Simulation summary

When FFeO [Pmn2_1, no. 31] (at 600 kelvin) is calculated with r2SCAN+U, the lattice thermal conductivity (a) is 4.8 W/(m K), the lattice thermal conductivity (b) is 2.9 W/(m K) and the lattice thermal conductivity (c) is 3.5 W/(m K). We ran r2SCAN on NZn3Zr3 [Fd-3m, no. 227] and found that its zero point swelling is 0.48 % of volume, its volume at 300 K is 15.92 Å³/atom, its density at 300 K is 7.21 g/cm³, its static bulk modulus is 138 GPa, its bulk modulus at 0 K is 135 GPa and its bulk modulus at 300 K is 132 GPa. When AsP3 [Cm, no. 8] is calculated with r2SCAN+rVV10 (remark: may be too low, without LO-TO splitting), the highest phonon frequency is 500 cm-1. When holes in Sr3LaP3 [P213] is calculated with r2SCAN + spin-orbit coupling, the Seebeck coefficient at 300 K (doping 1e+18 per cm³) is 464 μV/K, the Seebeck coefficient at 300 K (doping 1e+19 per cm³) is 272 μV/K, the Seebeck coefficient at 300 K (doping 1e+20 per cm³) is 119 μV/K and the Seebeck coefficient at 300 K (doping 1e+21 per cm³) is 26 μV/K. When Ti3O [P312] is calculated with r2SCAN (remark: without LO-TO splitting), the highest zone-center phonon frequency is 493 cm-1. When Ga2O7V2 [C2/c, no. 15] (at 600 kelvin) is calculated with r2SCAN+U, the cubic forces at classical thermal displacements percent of harmonic is 22, the four phonon percent of heat carrying phonons scattering is 17 and the tunnelling percent of conductivity is 48. When O9Pb3Ti2Zr [Pmm2, no. 25] is calculated with r2SCAN, the elastic constant (C44) is 44.0 GPa, the elastic constant (C55) is 31.9 GPa and the elastic constant (C66) is 90.7 GPa. When Ca5TeSe4 [I4/m] is calculated with r2SCAN and r2SCAN+rVV10, the static dielectric constant is 11.3.